First-principles data

* gaseous GeMe(NH2)3, name: triamino(methyl)germane: G0W0@ωB97X-D3(BJ)//ωB97X-D3(BJ) (remark: not checked against measurements) ionization energy of occupied level 12, counted from the highest, degenerate levels grouped 22.5 eV, ionization energy of occupied level 13, counted from the highest, degenerate levels grouped 26.0 eV, ionization energy of occupied level 14, counted from the highest, degenerate levels grouped 26.8 eV